Calculated properties

Task: estimate the HLE17 result for a (111)-oriented surface of L12 Sn3U (5.2 Å film) (remark: not the ground state; doubtful).
Answer: electron work function 4.55 eV

Task: estimate the HSE06 result for a (110)-oriented surface of Sn3PdPt2La2Ca in Amm2, #38 (7.9 Å film).
Answer: calculated bandgap energy 0.00 eV

Task: estimate the HSE12s result for SnTeS4 in P2/m, #10.
Answer: calculated bandgap energy 1.25 eV

Task: estimate the r2SCAN result for GaY2Te in R-3m, #166.
Answer: N(E) within ~0.4 eV of EF 0.437 states/eV per atom

Task: estimate the HSE06 result for InCa3NSb2 in Immm, #71.
Answer: N(E) within ~0.4 eV of EF 0.079 states/eV per atom

Q: What does HSE06 give for K3AuSe2 in R-3c?
A: The calculated maximum bandgap in the neighbourhood of the Fermi energy is 3.064 eV and the calculated HOMO-LUMO gap is 3.064 eV.

Task: estimate the r2SCAN result for ordered BiI2.5Br0.5 in P1, #1 (remark: doubtful: it includes the strain energy of another functional's geometry).
Answer: ΔEf -0.75 eV per atom

Task: estimate the r2SCAN result for the (010) surface of MnTiVS4 in Cm (8.1 Å film) (remark: doubtful).
Answer: conduction band minimum below the vacuum level 5.06 eV

Task: estimate the r2SCAN result for a (010)-oriented surface of Ta2HfC2 in Immm, #71 (4.3 Å film).
Answer: nearest-neighbor distance averaged over all atoms 2.177 Å, distance between the top and bottom atomic planes of the slab 2.454 Å and shortest interatomic distance 2.126 Å

Q: What does HSE06 give for A15 AlV3?
A: The N(E) within ~0.4 eV of EF is 0.699 states/eV per atom, the spin polarization ratio near the Fermi energy is -44.79 % and the maximum local spin moment is 0.557 Bohr magnetons.

Q: What does HSE12s give for a (110)-oriented surface of GaCuZrSe3 in Cmcm, #63 (10.8 Å film)?
A: The E_vac − E_VBM is 5.50 eV.

Q: What does BLYP give for a (0001)-oriented surface of Al3Rh in P6_3/mmc, #194 (3.9 Å film) (remark: doubtful: it includes the strain energy of another functional's geometry)?
A: The surface energy is 1.06 J/m^2.